## 211 MAX phase V2AlC (0001), slab: large
the study of adsorption in BEEF-vdW (on RPBE's structures) results
Bayesian error estimate for the CO adsorption energy (BEEF-vdW): 0.20 eV

## Ta2V3C4 (31-2) [C2/m]
the study of adsorption in BEEF-vdW (on RPBE's structures) results
Bayesian error estimate for the CO adsorption energy (BEEF-vdW): 0.28 eV

## SrNbO3 [Pnma], (010) surface
the study of adsorption in BEEF-vdW (on RPBE's structures) results
Bayesian error estimate for the CO adsorption energy (BEEF-vdW): 0.12 eV

## Zr2TaC2 (10-1) [C2/c]
the study of adsorption in BEEF-vdW (on RPBE's structures) results
Bayesian error estimate for the CO adsorption energy (BEEF-vdW): 0.38 eV

## Zr2InN (10-10) [P63/mmc]
the study of adsorption in BEEF-vdW (on RPBE's structures) results
Bayesian error estimate for the CO adsorption energy (BEEF-vdW): 0.20 eV